Simulation summary

Within r2SCAN, monoclinic La6Al11NbO28 [C2] is found to have a bulk modulus K of 142 GPa.
orthorhombic Rb2SiAs2 [Ibam] was studied in r²SCAN+rVV10, where its bulk modulus K equals 24 GPa.
triclinic PdCrF6 [P-1] was studied in r²SCAN+U, where its bulk modulus K equals 50 GPa.
tetragonal lithium calcium germanate [I-42m] was studied in r²SCAN+rVV10, where its bulk modulus K equals 98 GPa.